First-principles data

Compound, Symmetry, Case, Theory, Result
CoRuP2, Pmc21, -, r2SCAN, density 7.39 g/cm3; decomposition energy ΔEd (compound minus competing phases) 25 meV per atom; E_coh per atom 5.01 eV per atom; density of states at the Fermi level 0.35 per eV per atom
Cu2Cd3Ge2S8, P-4, (101) face, r2SCAN, surface energy σ 0.4 J m⁻²